Formula; Space group; Case; Functional; Mean outward shift of the defect site's first shell of neighbours [Å]; Largest shift of a host atom [Å]
MnFeCoPd; P4mm; neutral Fe-on-Mn antisite, 32-atom cell; GGA-PBEsol; 0.000; 0.012